Computed values

[r²SCAN] amorphous In-Ga-Zn oxide (In:Ga:Zn = 1:2:1), O atom (bonded to 2 Ga and 1 Zn; 3.02 Å from the defect) at an O vacancy holding one H (charge -1; as H on metal; the missing O was bonded to 1 In, 1 Ga and 1 Zn; nearest metals Ga at 1.8 Å, Zn at 2.1 Å, In at 2.6 Å, Zn at 3.0 Å and Ga at 3.2 Å) (remark: not checked against measurements; a learned potential made the glass; it may ionize in a larger cell; metals trap two of the electrons, and in HSE06 such forms are almost never as stable as charge +1; without the cell's charged background, about 0.2 eV higher per unit of positive charge; with the core hole its sign may differ): initial-state O 1s binding-energy shift (relative to its element's mean in the defect-free film) = -0.10 eV, initial-state O 1s binding-energy shift (relative to the same atom without the defect) = 0.01 eV
[r2SCAN with a full core hole] amorphous indium gallium zinc oxide with an atomic ratio of In:Ga:Zn = 2:1:3, O atom (of a hydroxyl; neighbours Ga at 1.91 Å (which has 4 O), Zn at 2.23 Å (5 O), In at 2.30 Å (6 O); H at 1.012 Å; 1.01 Å from the defect) at interstitial H (charge +1; as a hydroxyl; nearest metals Ga at 2.2 Å, Zn at 2.4 Å, Zn at 2.6 Å, Ga at 2.9 Å and In at 2.9 Å), broadening = 1 eV, energy calibrated to expt. ZnO peak (remark: such values missed their lab check; a learned potential made the glass): onset of the O K-edge absorption (where the cross-section reaches 0.25 Mb) = 533.56 eV, centroid of the O K-edge absorption (over 528 to 548 eV) = 539.51 eV, peak energy of the O K-edge absorption (1st of 3 peaks) = 536.6 eV, peak energy of the O K-edge absorption (2nd of 3 peaks) = 539.2 eV, peak energy of the O K-edge absorption (3rd of 3 peaks) = 545.6 eV